Simulation summary

[hybrid DFT (HSE06)] TaSi2 (space group P3_112), Al-for-Ta substitution, 1/9 substitution (remark: doubtful: the average over energy may be far from the value at the Fermi level itself, and can even change the other way): density of states within about 0.4 eV of the Fermi level = 0.229 states/eV per atom
[DFT (r2SCAN)] YTa2Ge2 (space group I4/mmm): density of states within about 0.4 eV of the Fermi level = 0.293 states/eV per atom
[MS-B86bl] TaMo2 (space group P4/mmm): density of states within about 0.4 eV of the Fermi level = 0.515 states/eV per atom
[r²SCAN+SOC] D024 TiPt3 (space group P6_3/mmc), Au-for-Pt substitution (site 1 of 2), 2.78% Au substitution: density of states within about 0.4 eV of the Fermi level = 0.523 states/eV per atom